crystal & case & functional & remark & result \\
\hline
rutile TiO2 with 2 Y for Ti and 1 O vacancy in 24 formula units & lowest arrangement found, stress-free, space group P1, the ideal rutile cell's axes a ≤ b & GGA-PBEsol & not checked against measurements; the rutile cell can't hold a distortion that may lower it & lattice constant a 4.650 Å; lattice constant b 4.665 Å; lattice constant c 2.999 Å; volume per formula unit 32.50 Å³; largest deviation of a cell angle from 90° 2.6 degrees \\
diamond cubic silicon & Al$_{Si}$-Fe$_{i}$, lowest-energy configuration for each charge state & r2SCAN meta-GGA & - & lowest principal value of the elastic dipole (positive if it expands the crystal) (charge 0) 3.4 eV; middle principal value of the elastic dipole (positive if it expands the crystal) (charge 0) 4.0 eV; highest principal value of the elastic dipole (positive if it expands the crystal) (charge 0) 6.1 eV \\